Calculated properties

Q: What does WC give for the (010) surface of InAl2P3 in Cc (17.8 Å film)?
A: The ionization energy is 5.38 eV.

Task: estimate the DFT-LDA result for the (11$\bar{2}$0) face of cesium rhodium selenide (CsRhSe$_2$) in R3m (5.8 Å film).
Answer: ionization energy 3.06 eV

Task: estimate the sX-LDA result for the (11-20) surface of Ca3SeC3 in P-6m2 (8.1 Å film).
Answer: ionization energy 3.40 eV

Q: What does DFT (PBEsol) give for the (001) surface of LiGdO2 in Pnma (7.9 Å film)?
A: The ionization energy is 4.37 eV.